First-principles data

Q: What does r²SCAN+rVV10 give for K3NaZr2Te6 in C2/m?
A: The average Bader volume per K atom is 22.2 Å3, the average Bader volume per Na atom is 9.8 Å3, the average Bader volume per Zr atom is 15.5 Å3 and the average Bader volume per Te atom is 48.5 Å3.

Q: What does r2SCAN meta-GGA give for Ba3Pd2In in P21/c?
A: The average Bader volume per Ba atom is 33.4 Å3, the average Bader volume per Pd atom is 37.0 Å3 and the average Bader volume per In atom is 38.5 Å3.

Task: estimate the r2SCAN meta-GGA result for TiAgAuIn in I-4m2.
Answer: average Bader volume per Ti atom 11.4 Å3, average Bader volume per Ag atom 19.5 Å3, average Bader volume per Au atom 23.7 Å3 and average Bader volume per In atom 17.7 Å3

Q: What does r2SCAN meta-GGA give for SrAgCuSe2 in C2/m?
A: The average Bader volume per Ag atom is 19.7 Å3, the average Bader volume per Sr atom is 19.6 Å3, the average Bader volume per Cu atom is 15.4 Å3 and the average Bader volume per Se atom is 29.4 Å3.

Task: estimate the r2SCAN meta-GGA result for SrSi23 in Pm-3n.
Answer: average Bader volume per Sr atom 17.3 Å3 and average Bader volume per Si atom 21.8 Å3

Q: What does r2SCAN meta-GGA give for Hf2TiInB in P4/mmm?
A: The average Bader volume per Hf atom is 16.2 Å3, the average Bader volume per Ti atom is 12.2 Å3, the average Bader volume per In atom is 30.3 Å3 and the average Bader volume per B atom is 16.6 Å3.

Q: What does r2SCAN meta-GGA give for NbVNi4 in C2/m?
A: The average Bader volume per Nb atom is 12.8 Å3, the average Bader volume per V atom is 9.8 Å3 and the average Bader volume per Ni atom is 12.3 Å3.

Task: estimate the r2SCAN meta-GGA result for MgRh3Ga2 in P4/mmm.
Answer: average Bader volume per Mg atom 5.1 Å3, average Bader volume per Rh atom 18.8 Å3 and average Bader volume per Ga atom 10.9 Å3